When monoclinic molybdenum cobalt nickel silicide MoCo2NiSi5 (space group Cm, No. 8) (+0.5% uniaxial strain along [001]) is calculated with r2SCAN, the d_max from Ni to its first coordination shell is 2.409 Å and the strain averaged over the two transverse directions is -0.148 %.